First-principles data

1. an isolated pair of neutral Sc and Tl atoms, lowest electronic state found, relative to the separate atoms: scalar-relativistic r2SCAN (remark: not checked against measurements) interaction energy (0.3 Å apart) 9612.2 eV, interaction energy (0.35 Å apart) 6454.2 eV, interaction energy (0.4 Å apart) 4440.0 eV, interaction energy (0.45 Å apart) 3139.1 eV, interaction energy (0.5 Å apart) 2286.0 eV, interaction energy (0.6 Å apart) 1289.9 eV
2. Ne–Re pair (neutral atoms, isolated), pair energy minus the sum of the isolated-atom energies, lowest state found: scalar-relativistic Hartree-Fock (remark: not checked against measurements) interaction energy (0.25 Å apart) 7169.0 eV, interaction energy (0.3 Å apart) 4597.5 eV, interaction energy (0.35 Å apart) 3054.7 eV, interaction energy (0.4 Å apart) 2114.5 eV, interaction energy (0.45 Å apart) 1510.3 eV, interaction energy (0.5 Å apart) 1099.2 eV
3. Lu–Ir pair (neutral atoms, isolated), pair energy minus the sum of the isolated-atom energies, lowest state found: scalar-relativistic ωB97M-V (remark: not checked against measurements; lacks spin-orbit coupling, which matters here) interaction energy (1.8 Å apart) -0.278 eV, interaction energy (2 Å apart) -3.283 eV
4. B–V pair (neutral atoms, isolated), pair energy minus the sum of the isolated-atom energies, lowest state found: scalar-relativistic PBE0 (remark: not checked against measurements) interaction energy (0.1 Å apart) 8466.8 eV, interaction energy (0.125 Å apart) 5946.1 eV, interaction energy (0.15 Å apart) 4386.4 eV, interaction energy (0.2 Å apart) 2587.6 eV, interaction energy (0.25 Å apart) 1622.1 eV, interaction energy (0.3 Å apart) 1066.3 eV
5. an isolated pair of neutral Si and Mo atoms, lowest electronic state found, relative to the separate atoms: scalar-relativistic r2SCAN (remark: not checked against measurements) interaction energy (1.8 Å apart) 0.221 eV, interaction energy (2 Å apart) -1.625 eV, interaction energy (2.2 Å apart) -2.083 eV
6. an isolated pair of neutral Sc and In atoms, lowest electronic state found, relative to the separate atoms: scalar-relativistic MP2 (remark: not checked against measurements) interaction energy (1.3 Å apart) 47.57 eV, interaction energy (1.4 Å apart) 32.27 eV, interaction energy (1.5 Å apart) 21.87 eV, interaction energy (1.6 Å apart) 14.84 eV, interaction energy (1.8 Å apart) 6.823 eV, interaction energy (2.2 Å apart) 1.232 eV
7. Zn–Re pair (neutral atoms, isolated), pair energy minus the sum of the isolated-atom energies, lowest state found: scalar-relativistic LDA (remark: not checked against measurements) interaction energy (0.35 Å apart) 7858.3 eV, interaction energy (0.4 Å apart) 5307.2 eV, interaction energy (0.45 Å apart) 3716.0 eV, interaction energy (0.5 Å apart) 2668.7 eV, interaction energy (0.6 Å apart) 1415.1 eV, interaction energy (0.7 Å apart) 767.2 eV
8. S–Cd pair (neutral atoms, isolated), pair energy minus the sum of the isolated-atom energies, lowest state found: scalar-relativistic PBE0 (remark: not checked against measurements) interaction energy (0.25 Å apart) 8190.5 eV, interaction energy (0.3 Å apart) 5457.3 eV, interaction energy (0.35 Å apart) 3776.2 eV, interaction energy (0.4 Å apart) 2643.2 eV, interaction energy (0.45 Å apart) 1900.8 eV, interaction energy (0.5 Å apart) 1404.1 eV
9. an isolated pair of neutral Mg and Rb atoms, lowest electronic state found, relative to the separate atoms: scalar-relativistic MP2 (remark: not checked against measurements) interaction energy (3.5 Å apart) 0.117 eV
10. B–La pair (neutral atoms, isolated), pair energy minus the sum of the isolated-atom energies, lowest state found: scalar-relativistic Hartree-Fock (remark: not checked against measurements) interaction energy (0.45 Å apart) 816.1 eV, interaction energy (0.5 Å apart) 610.9 eV, interaction energy (0.6 Å apart) 354.3 eV, interaction energy (0.7 Å apart) 218.1 eV, interaction energy (0.8 Å apart) 140.7 eV, interaction energy (0.9 Å apart) 92.66 eV
11. Be–Bi pair (neutral atoms, isolated), pair energy minus the sum of the isolated-atom energies, lowest state found: scalar-relativistic ωB97M-V (remark: not checked against measurements) interaction energy (0.15 Å apart) 9531.4 eV, interaction energy (0.2 Å apart) 5326.8 eV, interaction energy (0.25 Å apart) 3323.2 eV, interaction energy (0.3 Å apart) 2206.1 eV, interaction energy (0.35 Å apart) 1513.7 eV, interaction energy (0.4 Å apart) 1070.3 eV
12. V–Y pair (neutral atoms, isolated), pair energy minus the sum of the isolated-atom energies, lowest state found: scalar-relativistic ωB97M-V (remark: not checked against measurements) interaction energy (0.25 Å apart) 9367.8 eV, interaction energy (0.3 Å apart) 6200.2 eV, interaction energy (0.35 Å apart) 4212.1 eV, interaction energy (0.4 Å apart) 2894.4 eV, interaction energy (0.45 Å apart) 2066.5 eV, interaction energy (0.5 Å apart) 1521.1 eV
13. Cr–Co pair (neutral atoms, isolated), pair energy minus the sum of the isolated-atom energies, lowest state found: scalar-relativistic PBE0 (remark: not checked against measurements) interaction energy (1.8 Å apart) 0.890 eV, interaction energy (2 Å apart) -0.253 eV
14. B–Pd pair (neutral atoms, isolated), pair energy minus the sum of the isolated-atom energies, lowest state found: scalar-relativistic CCSD(T) (remark: not checked against measurements) interaction energy (0.4 Å apart) 901.1 eV, interaction energy (0.45 Å apart) 652.8 eV, interaction energy (0.5 Å apart) 485.6 eV, interaction energy (0.6 Å apart) 281.9 eV, interaction energy (0.8 Å apart) 92.55 eV, interaction energy (0.9 Å apart) 51.52 eV
15. Cl–Y pair (neutral atoms, isolated), pair energy minus the sum of the isolated-atom energies, lowest state found: scalar-relativistic Hartree-Fock (remark: not checked against measurements) interaction energy (0.2 Å apart) 11996.7 eV, interaction energy (0.25 Å apart) 7340.9 eV, interaction energy (0.3 Å apart) 4803.0 eV, interaction energy (0.35 Å apart) 3335.8 eV, interaction energy (0.4 Å apart) 2411.0 eV, interaction energy (0.45 Å apart) 1726.0 eV
16. He–Cd pair (neutral atoms, isolated), pair energy minus the sum of the isolated-atom energies, lowest state found: scalar-relativistic r2SCAN (remark: not checked against measurements) interaction energy (0.07 Å apart) 11192.6 eV, interaction energy (0.1 Å apart) 6494.7 eV, interaction energy (0.125 Å apart) 4480.4 eV, interaction energy (0.15 Å apart) 3254.9 eV, interaction energy (0.2 Å apart) 1927.2 eV, interaction energy (0.25 Å apart) 1253.5 eV